r2SCAN shifted to the HSE06 gap gives Ag2 Ba1 F8 Ga1 (space group P-1) a computed onset above band gap of 0.04 eV, an onset of direct absorption at 10 per μm of 0.82 eV, a direct absorption at 589 nm of 1.5 per μm and an efficiency of an ideal solar cell 0.5 μm thick by direct absorption of 16.1 %.
r2SCAN+rVV10 shifted to the HSE06 gap gives As2 In1 Mg1 Rb1 (space group C2/m) a computed onset above band gap of 0.06 eV, an onset of direct absorption at 10 per μm of 2.60 eV, a direct absorption at 589 nm of 7.8 per μm and an efficiency of an ideal solar cell 0.5 μm thick by direct absorption of 30.9 %.
r2SCAN+rVV10 shifted to the HSE06 gap gives Rb3La3PaS8 (space group R-3m) a computed onset above band gap of 0.21 eV, an onset of direct absorption at 10 per μm of 4.62 eV, a direct absorption at 589 nm of 1.4 per μm and an efficiency of an ideal solar cell 0.5 μm thick by direct absorption of 14.7 %.
r2SCAN shifted to the HSE06 gap gives Ag2SeO4 (space group Fddd) a computed onset above band gap of 0.59 eV, an onset of direct absorption at 10 per μm of 4.41 eV, a direct absorption at 589 nm of 0.00 per μm and an efficiency of an ideal solar cell 0.5 μm thick by direct absorption of 6.9 %.
r2SCAN shifted to the HSE06 gap gives As2 Ca1 K3 O8 (space group C2/m) a computed onset above band gap of 0.15 eV, an onset of direct absorption at 10 per μm of 2.95 eV, a direct absorption at 589 nm of 0.00 per μm and an efficiency of an ideal solar cell 0.5 μm thick by direct absorption of 5.7 %.
r2SCAN+rVV10 shifted to the HSE06 gap gives Ir1 S6 Sb3 (space group P2_1/m) a computed onset above band gap of 0.22 eV, an onset of direct absorption at 10 per μm of 1.95 eV, a direct absorption at 589 nm of 13 per μm and an efficiency of an ideal solar cell 0.5 μm thick by direct absorption of 27.2 %.
r2SCAN shifted to the HSE06 gap+SOC gives Ge1 Sn4 Te5 (space group I4) a computed onset above band gap of 0.03 eV, an onset of direct absorption at 10 per μm of 0.81 eV, a direct absorption at 589 nm of 130 per μm and an efficiency of an ideal solar cell 0.5 μm thick by direct absorption of 7.9 %.
r2SCAN+rVV10 shifted to the HSE06 gap gives Fr2AgCl5 (space group I4mm) a computed onset above band gap of 0.25 eV, an onset of direct absorption at 10 per μm of 1.30 eV, a direct absorption at 589 nm of 0.35 per μm and an efficiency of an ideal solar cell 0.5 μm thick by direct absorption of 23.3 %.
r2SCAN shifted to the HSE06 gap+SOC gives CsBiSeS (space group R3m) a computed onset above band gap of 0.46 eV, an onset of direct absorption at 10 per μm of 2.02 eV, a direct absorption at 589 nm of 14 per μm and an efficiency of an ideal solar cell 0.5 μm thick by direct absorption of 19.1 %.
r2SCAN+rVV10 shifted to the HSE06 gap predicts that Br2 I4 Rb2 Te1 (space group C2/m) has a computed onset above band gap of 0.32 eV, an onset of direct absorption at 10 per μm of 2.46 eV, a direct absorption at 589 nm of 0.00 per μm and an efficiency of an ideal solar cell 0.5 μm thick by direct absorption of 12.8 %.
r2SCAN+rVV10 shifted to the HSE06 gap gives Sc2 Te6 Tl3 U1 (space group C2/m) a computed onset above band gap of 0.02 eV, an onset of direct absorption at 10 per μm of 1.03 eV, a direct absorption at 589 nm of 4.8 per μm and an efficiency of an ideal solar cell 0.5 μm thick by direct absorption of 27.1 %.
r2SCAN shifted to the HSE06 gap gives Mg1 N2 Pu1 (space group C2/m) a computed onset above band gap of 0.05 eV, an onset of direct absorption at 10 per μm of 2.25 eV, a direct absorption at 589 nm of 7.9 per μm and an efficiency of an ideal solar cell 0.5 μm thick by direct absorption of 22.9 %.
r2SCAN+rVV10 shifted to the HSE06 gap gives Ba2 In1 La1 Se4 (space group P2/m) a computed onset above band gap of 1.31 eV, an onset of direct absorption at 10 per μm of 2.37 eV, a direct absorption at 589 nm of 4.8 per μm and an efficiency of an ideal solar cell 0.5 μm thick by direct absorption of 5.0 %.
r2SCAN+rVV10 shifted to the HSE06 gap gives Ge2 Se6 Sn1 (space group C2/c) a computed onset above band gap of 0.10 eV, an onset of direct absorption at 10 per μm of 2.44 eV, a direct absorption at 589 nm of 0.96 per μm and an efficiency of an ideal solar cell 0.5 μm thick by direct absorption of 19.9 %.
r2SCAN shifted to the HSE06 gap gives Cs1 Np1 O6 Pb1 (space group Imma) a computed onset above band gap of 0.63 eV, an onset of direct absorption at 10 per μm of 3.18 eV, a direct absorption at 589 nm of 0.00 per μm and an efficiency of an ideal solar cell 0.5 μm thick by direct absorption of 5.5 %.
r2SCAN+U shifted to the HSE06 gap predicts that Ca1 Fe1 O14 P4 V1 (space group P1) has a computed onset above band gap of 0.09 eV, an onset of direct absorption at 10 per μm of 4.64 eV, a direct absorption at 589 nm of 0.00 per μm and an efficiency of an ideal solar cell 0.5 μm thick by direct absorption of 6.4 %.